[r2SCAN] Ti-Os-Pb compound TiOs2Pb [Fm-3m]: cell volume per atom = 16.2 Å³/atom